Computed values

Compound, Symmetry, Case, Method, Result
HfNb2Mo, P4/mmm, -, PET-MAD-S 1.6 (machine-learned potential), elastic constant C44 61.58 GPa; isotropic Poisson ratio (VRH) 0.295; longitudinal wave velocity of the polycrystalline aggregate 4.558 km s⁻¹; transverse wave speed c_T in a polycrystalline solid 2.459 km s⁻¹; Debye temperature from elastic wave velocities 309.1 K
Ac2FeN3, Immm, "O substituting for N (next to 2 Fe), 1 in 18", DFT (r2SCAN), ΔE_sub -3.24 eV